Calculated properties

Task: estimate the r²SCAN+rVV10 result for a Zr atom (bonded to 3 N and 5 C) of intact adsorbed ZrCp(NMe2)3 on pristine Ir(111) (coverage = 0.98/nm2) (remark: at best metastable, as a reacted form is lower).
Answer: bond length Zr-N 2.19 Å, shortest bond length Zr-C 2.65 Å, longest bond length Zr-C 2.71 Å and height above the adsorbate-free surface's top heavy atom 2.8 Å